- zirconium nitride (ZrN) (Fm-3m), Bi substituting for Zr (Bi_{Zr}): DFT-r2SCAN q_Bader(Bi) 1.52 e, atomic magnetic moment of bismuth 0 μB, defect relaxation volume 8.7 Å^3, closest Bi-N contact 2.39 Å
- bare Cu(111), Si atom (bonded to 3 O and C) of intact adsorbed (3-aminopropyl)triethoxysilane, coverage 0.67 per nm²: PBEsol ΔSCF on r²SCAN+rVV10 geometries (remark: its lab check passed, but had no case like this; the hole is probably overscreened in this small cell) E_B(Si 2p3/2) (E_F = 0, calibrated to one experimental line) 101.70 eV
- bare (110)-oriented NiAl surface, ordered monolayer of the carboxylic acid C13H23F3O2 (R-COOH → RCOO* + ½ H2, R = 12,12,12-trifluorododecyl), surface density 3.46 molecules per nm², 2 in each cell: BEEF-vdW on rev-vdW-DF2 geometries (remark: this kind of calculation missed its lab check; such changes were mostly too negative) WF shift vs. uncoated substrate -0.88 eV
- interstitial O at the Σ5 (210)[001] symmetric tilt grain boundary in diamond-cubic Si, most stable site, charge 0, one solute atom per 0.99 nm²: DFT-r2SCAN shortest O–Si interatomic distance involving the solute 1.65 Å, Voronoi cell volume of the O solute 19.5 Å^3